Calculated properties

DFT-PBEsol predicts that RuMoN [P4/nmm] has an average volume per atom of 12 Å³ per atom.